Within DFT-HSE06, a freestanding sheet of HfTi2Se6 (at the lattice parameters of HfZr2Se6) is found to have a calculated direct gap Eg,dir of 1.200 eV.

A freestanding sheet of HfS2 (uniaxial ε = +4% along the shortest lattice translation) was studied in DFT (LDA), where its valence band maximum below the vacuum level equals 6.6 eV.

Within rev-vdW-DF2, Sn5C4Ge (R3m) (+1.5% biaxial strain in the (0001) plane) is found to have a length of lattice vector a of 3.725 Å, a lattice parameter c of 46.58 Å, a mass per unit volume of 6.355 g/cm3, an average nearest-neighbor distance of 2.244 Å, a shortest center-to-vertex distance in the Ge coordination polyhedron of 2.526 Å and a distance from Ge to its farthest first-shell neighbor of 2.654 Å.

Ba2SrTi3O9 (Pm) (-2.4% (001) biaxial strain) was studied in DFT-PBEsol, where its cell volume per atom equals 12 Å^3/atom.

Li2FeMn3O8 (R3m) was studied in vdW-DF-cx (remark: doubtful), where its average DOS within approximately ±0.4 eV of the Fermi level equals 0.315 states/eV per atom and its spin polarisation of the electronic states near the Fermi level equals 5.37 %.

Within PBE+U, Mn2Zn2Ga2O7 (P63/mmc) is found to have a length of lattice vector a of 3.292 Å and a lattice parameter c of 33.94 Å.

A freestanding sheet of SnSSe was studied in DFT-PBE, where its length of lattice vector a equals 3.782 Å, its b-axis length equals 6.534 Å, its average nearest-neighbor distance equals 2.647 Å and its distance between the outermost atomic planes equals 3.252 Å.

When unstrained In0.5Ga0.5P (alloy, F-43m) is measured, the band gap is 1.92 eV (298 K, totally disordered alloy, near 1:1 Ga:In). ordered In0.5Ga0.5P (P3m1) (+1.6% [0001] uniaxial strain) was studied in PBE0@PBE, where its calculated direct gap Eg,dir equals 2.298 eV.